DFT results

When a Mn dopant on a Ga site in monoclinic IGZO (P2/m, No. 10) (cation-ordered structure, total magnetic moment 2 μB for q = +2 and 3 μB for q = +1) is calculated with HISS (remark: such values missed their lab check), the photon energy of vertical emission on electron capture at charge +2, if radiative is 2.23 eV and the vertical valence-band-to-defect transition energy, initial charge +2 is 1.81 eV. We ran r2SCAN meta-GGA on defect complex of an oxygen vacancy and an added hydrogen atom near the a-Al2O3/a-InGa3Zn2O8 heterointerface (at a depth of 0.3 Å in amorphous InGa3Zn2O8 from interface 1) (remark: one site in one model; includes a wider rearrangement of the stack; a lower structure may be missing; the passivant doesn't stay bonded at the defect; its depth differs with its charge; not checked against measurements) and found that its H dissociation energy to interstitial H 5.5 Å into a-InGa3Zn2O8, E_F at the VBM of a-InGa3Zn2O8 is 0.01 eV, its binding energy (positive if bound) relative to interstitial H 5.5 Å into the amorphous InGa3Zn2O8, Fermi level at mid-gap of amorphous InGa3Zn2O8 is 0.01 eV and its H dissociation energy to interstitial H 5.5 Å into a-InGa3Zn2O8, E_F at the CBM of a-InGa3Zn2O8 is 0.01 eV. We ran RPBE//rev-vdW-DF2 on Ti(NH3)Cl3* dissociation to Ti(NH3)Cl2* + Cl* on the TiN(100) surface exposing both N and Ti (remark: this method puts whole depositions too far uphill) and found that its ΔE_rxn (species adsorbed separately) is 0.41 eV. We ran r2SCAN+rVV10 on the Co monomer on a monolayer of Ni strained pseudomorphically to Ru(0001) (remark: not checked against measurements; it's partly embedded in the top layer; the added element's arrangement is assumed) and found that its adatom migration barrier for hopping in the most favourable direction is 0.207 eV and its activation barrier for atomic exchange between the adatom and the surface layer is 0.415 eV. When the gas-phase DEA pathway from HCOCl to H plus a ClCO⁻ ion consisting of weakly bound subunits is calculated with B2GP-PLYP-D3(BJ)//ωB97X-D3(BJ) (remark: not checked against measurements), the thermodynamic threshold (T = 0 K) is 0.44 eV. We ran DD-PBE0 on F on O's site in amorphous In-Ga-Zn oxide (In:Ga:Zn = 5:1:3) (at an O site originally bonded to Ga at 1.85 Å, Zn at 1.94 Å, Zn at 1.95 Å, Fermi level at the conduction band minimum, against ½F2 and ½O2) (remark: a learned potential made the glass; not checked against measurements; one site in one model) and found that its defect formation energy E^f[X^q] for q = +1 is -0.22 eV and its defect formation energy E^f[X^q] for q = -1 is 0.37 eV. When interstitial hydrogen near the interface between amorphous Al2O3 and the underlying amorphous In3GaZn2O8 (0.2 Å inside a-Al2O3 from interface 2, coordinated by 1 O (q = +1) or 1 Ga (q = -1)) is calculated with HSE06 hybrid DFT (remark: one site in one model; the H stays a proton, with its electrons on the stack's own atoms; this method missed its lab check), the effective U for charge state 0 is -2.19 eV. When Ni on Al's site in alpha-Al2O3 (R-3c) (charge +1, no free-carrier scattering, 1e20 defects/cm³, averaged over directions) is calculated with PBEsol (partly with r2SCAN force constants) + T-matrix and Boltzmann transport (remark: the same calculation in r2SCAN missed its lab check on dopants that give free carriers; the defect's scattering is probably a little low), the lattice thermal conductivity (T = 300 K, boundary mean free path Λ_b = 20 nm) is 11.7 W m-1 K-1, the lattice thermal conductivity (T = 300 K, boundary mean free path Λ_b = 100 nm) is 19.2 W m-1 K-1 and the lattice thermal conductivity (T = 300 K, boundary mean free path Λ_b = 1000 nm) is 28.1 W m-1 K-1. When the reaction O-H* + SiMe(NMe2)3 → O-SiMe(NMe2)2* + HNMe2 (SiMe(NMe2)3 = tris(dimethylamino)(methyl)silane) on methylated a-SiO2 (SiOCH model) with 2.8 Si-CH3 and 1.4 OH per nm² (A = 1.45 nm², P = 10 Pa) is calculated with transition-state theory on optB88-vdW//r2SCAN+rVV10 (remark: r2SCAN+rVV10 missed its lab check on sticking probabilities; one patch of a glass that a learned potential made; the slab may have a lower form), the activation energy of the reaction from the adsorbed state, from the local Arrhenius slope at 250 °C is 0.60 eV, the log10 of the rate constant from the adsorbed state in s⁻¹ at 250 °C is 4.8, the log k_b (base 10, backward reaction, s⁻¹) at 250 °C is -2.1 and the log10 of the reaction probability at 250 °C is -4.2. We ran CCSD(T)//ωB97X-D3(BJ) on the gas-phase dissociative ionization e⁻ + GaCl2(NMe2) → GaCl2 + NMe2⁺ + 2 e⁻ (remark: not checked against measurements; a ground state's spin is unsure; the ion is taken intact, though it has a lower isomer) and found that its thermodynamic threshold (T = 0 K) is 12.28 eV. When tetragonal RhHg2 (P4/mmm, No. 123) (geometry optimized at the r²SCAN level) is calculated with LAK, the average Fermi velocity is 8.89 ×10⁵ m/s. When a C atom (bonded to 2 O and C) of gaseous trifluoroacetic acid (CF3COOH) (free molecule) is calculated with r2SCAN ΔSCF on r2SCAN+rVV10 geometries, the C 1s ionization potential (IP, relative to vacuum, aligned to one experimental line) is 296.40 eV, the E_B(C 1s) − E_B(C 1s of C bonded to 4 H in gas-phase CH4) is 5.56 eV, the initial-state component of the C 1s binding energy shift with respect to C coordinated by 4 H atoms in gaseous CH4 is 5.52 eV and the final-state effect on the C 1s core-electron binding energy shift from C bonded to 4 H in gaseous CH4 is 0.04 eV. When the reaction N2H4* → 2 NH2* on Rh(111) precovered with 6.0 Cl per nm² (1.01 nm² cell) is calculated with harmonic transition-state theory on optB88-vdW//rev-vdW-DF2 (remark: the same calculation in rev-vdW-DF2 missed its lab check on clean surfaces' barriers; the barrier may be too low, as DFT didn't follow the whole path; any barrier to entering the layer is left out), the base-10 logarithm of the reaction probability per incident gas molecule at 300 °C, if not blocked by the layer is 0.0. We ran HSE06 ΔSCF on r2SCAN geometries on a S dopant on an O site in baddeleyite (zirconium dioxide) (charge +2, on the O site with 3 Zr at 2.05 to 2.16 Å, atom: Zr with 6 O at 2.04 to 2.28 Å and 1 S at 2.52 Å, 2.3 Å from the defect) (remark: such values missed their lab check, which had only other elements) and found that its Zr 3d XPS chemical shift relative to the defect-free host is 0.26 eV. When a Zn atom (neighbours O at 1.93, 1.96 and 2.00 Å; H at 1.72 Å; nearest metal Zn at 2.65 Å; 1.72 Å from the defect) at interstitial H (charge -1; as H on metal; nearest metals Zn at 1.7 Å, Zn at 1.9 Å, Zn at 2.3 Å, Zn at 2.6 Å and Zn at 3.1 Å) in amorphous InZnO_x (In/Zn = 1/5) is calculated with LAK ΔSCF on r2SCAN geometries (remark: not checked against measurements; a learned potential made the glass; usually not the lowest form at this charge; without the cell's charged background, about 0.2 eV higher per unit of positive charge), the Zn 2p BE shift vs. mean Zn BE of the defect-free film is 0.24 eV. When gaseous InCl2(dmp) (name: dichloro(3-dimethylaminopropyl)indium) is calculated with ωB97X-D3(BJ), the distance between the central In atom and a coordinating Cl atom is 2.347 angstrom, the distance between the central In atom and a coordinating C atom is 2.141 angstrom, the distance between In and N is 2.314 angstrom, the narrowest C–In–Cl angle is 121 °, the widest C–In–Cl angle is 125 ° and the ∠C–In–N is 85 °. When the Mg interstitial in bixbyite indium(III) oxide (Ia-3, No. 206) (charge state +2) is calculated with DFT (PBEsol), the on-site spring constant k_min of magnesium in the most compliant direction is 9.9 eV/Å², the on-site force constant of Mg along the intermediate principal axis is 9.9 eV/Å² and the Mg self-force constant along the stiffest principal axis is 11.2 eV/Å². We ran B2GP-PLYP-D3(BJ)//ωB97X-D3(BJ) on Cl atom elimination from BCl2 upon gas-phase electron capture to leave the BCl⁻ anion (remark: not checked against measurements) and found that its thermodynamic threshold (T = 0 K) is 3.59 eV. We ran r2SCAN + harmonic transition-state theory on oxygen vacancy near the a-ZrO2/a-SiO2 interface (0.3 Å into the amorphous ZrO2 from interface 1, total charge +1, reaction: H in the O vacancy → the vacancy + H on a nearby anion) (remark: one path at one site in one model; may include a change elsewhere in the stack; only H's modes are counted; no tunnelling; not checked against measurements) and found that its hydrogen-to-deuterium isotope effect on the forward reaction rate at 125 °C is 2.1 and its hydrogen-to-deuterium isotope effect on the forward reaction rate at 400 °C is 1.7. We ran r2SCAN meta-GGA on wurtzite GaN co-doped with Zn (16.7% of cation sites) and Nb (8.33% of cation sites) (unstressed, one Ga36Zn8Nb4N48 SQS, uniform polarity inversion across the flat-layer hexagonal state) (remark: not checked against measurements) and found that its ferroelectric switching energy barrier is 374.9 meV per formula unit, its total energy change on polarization reversal with the dopant configuration frozen is 1.8 meV per formula unit and its half the switched polarization along c is 130.8 μC/cm2. When monoclinic Ga2O3 (β phase, C2/m) with a substitutional Ta density of 9.5×10²⁰/cm³ (2.5% of the Ga lattice sites) (periodic supercell, dopant charge state q = 0, site next to 6 O, undoped r2SCAN cell parameters, SOC not included) is calculated with TASK on r2SCAN geometries (remark: not checked against measurements), the E_F − E_C (rigid-band approximation, undoped host at the same electron concentration) is 0.971 eV and the DOS(E_F) of the pristine host under equivalent rigid-band electron doping is 1.8e+21 per eV per cm³. When the gas-phase DI channel e⁻ + HfF4(PH3) → 2e⁻ + HfF3(PH3)⁺ + F is calculated with ωB97M-V//ωB97X-D3(BJ) (remark: not checked against measurements), the thermodynamic threshold (T = 0 K) is 13.04 eV. When gaseous CoI2⁺ (quintet, cation of: cobalt diiodide) is calculated with ωB97X-D3(BJ) (remark: a ground state's spin is unsure), the ω_1 (harmonic, 4 modes in ascending order) is 35 cm-1, the ω_2 (harmonic, 4 modes in ascending order) is 37 cm-1, the ω_3 (harmonic, 4 modes in ascending order) is 150 cm-1 and the ω_4 (harmonic, 4 modes in ascending order) is 273 cm-1. When the reaction Al* + 3 F* + 2 HCOOH(g) → Al vacancy + AlF(HCOO)2(g) + 2 HF(g) at a top Al atom (originally bonded to 4 F and 2 O) on amorphous AlOF (in a rebuilt form of the surface, 1.39 nm² cell) is calculated with r2SCAN+rVV10 (remark: this method missed its lab check on which materials etch; one site of one small amorphous model), the ΔE_overall per atom removed is 5.35 eV. We ran DFT (PBEsol) on cubic iron (Im-3m, No. 229) (pure shear stress on the (001) plane in the [100] direction) and found that its total magnetization per 1-atom cell under 17.5% shear strain is 2.22 μ_B, its total magnetization per 1-atom cell under 18.4% shear strain is 2.23 μ_B, its total magnetization per 1-atom cell under 18.8% shear strain is 2.23 μ_B and its total magnetization per 1-atom cell under 19.2% shear strain is 2.24 μ_B. We ran LAK with a full core hole on r2SCAN geometries on an O atom (neighbours Ga at 1.88 Å (which has 4 O), In at 2.05 Å (5 O), Zn at 2.18 Å (5 O), In at 2.22 Å (6 O)) in amorphous multicomponent oxide with In, Ga and Zn cations in a mole ratio of 10:1:1 (quenched structure 4, no defects, broadening of 1 eV, energy axis shifted so the ZnO peak matches experiment) (remark: such values missed their lab check; a learned potential made the glass) and found that its oxygen K-edge photoabsorption onset (defined by σ reaching 0.25 Mb) is 532.26 eV, its normalized first moment of the O K-edge XAS spectrum over 528–548 eV is 538.62 eV and its energy position E_max of the only O K-edge XAS maximum is 535.5 eV. We ran r2SCAN+rVV10 on the reaction HfI2* + 2 F* → Hf vacancy + HfF2I2(g) at a top Hf atom (originally bonded to 6 F) on amorphous HfF4 (1.39 nm² cell) (remark: not checked against measurements; one site of one small amorphous model) and found that its desorption energy of the etching product is 2.88 eV. We ran DFT (PBEsol) on the Σ75 (7-51)[11-2] symmetric tilt grain boundary in rock-salt TiC (remark: not checked against measurements) and found that its interfacial work of separation is 4.09 J m⁻². When an O atom (bonded to 4 In; to 3 In without the defect; 3.21 Å from the defect) at an O vacancy holding one H (charge +1; as H on metal; the missing O was bonded to 3 In and 1 Ga; nearest metals In at 2.1 Å, In at 2.4 Å, In at 2.5 Å, Ga at 3.2 Å and Ga at 3.4 Å) in amorphous InGaO_x (In/Ga = 3/1) is calculated with HSE06 on r2SCAN geometries (remark: such values missed their lab check; a learned potential made the glass; includes a lasting rearrangement of the glass), the C_Q(¹⁷O) is -3.08 MHz. When a Cl atom (bonded to 2 Ir of the surface) of reacted SiCl4 (split into Cl3Si (on Ir and O) and Cl (on Ir)) on p(2×2)-O/Ir(111) (0.25 ML, fcc hollow) (surface coverage 0.98 nm⁻²) is calculated with r2SCAN+rVV10 (remark: other products may be lower), the bond length between adsorbate Cl and surface Ir is 2.44 angstrom and the vertical position with respect to the top non-H surface atom prior to adsorption is 0.8 angstrom. We ran r2SCAN+rVV10//rev-vdW-DF2 on adsorbed CH3CH on the silicon-terminated (210) surface of TiSi (indexed with b < c < a) (remark: the same calculation in rev-vdW-DF2 missed its lab check) and found that its reaction energy of formation from gaseous CH4 and gaseous H2 is 1.18 eV. We ran r2SCAN meta-GGA on an O atom (neighbours Ga at 1.84 Å (which has 4 O), Ga at 1.88 Å (4 O), Zn at 1.96 Å (5 O); H at 2.25 Å; 2.25 Å from the defect) at interstitial H (charge 0; as H on metal; nearest metals Zn at 1.6 Å, In at 2.2 Å, Ga at 2.5 Å, Ga at 3.1 Å and Ga at 3.2 Å) in amorphous multicomponent oxide with In, Ga and Zn cations in a mole ratio of 1:3:2 (remark: a learned potential made the glass; the structure isn't a minimum in HSE06; this form is never the stable one in HSE06) and found that its spin-up minus spin-down s-electron count in the atomic PAW sphere is 0.002 electrons and its p-projected spin density integrated over the atomic PAW sphere is 0.108 electrons.